{"compound": "NaCaCoH6", "space_group": "F-43m, #216", "method": "LDA", "lowest q = 0 optical phonon frequency ν_opt (minus sign if imaginary) [1/cm]": 195.8, "⟨ε∞⟩": 4.371, "orientationally averaged refractive index in the long-wavelength limit": 2.091, "Δn (ne − no)": 0.000}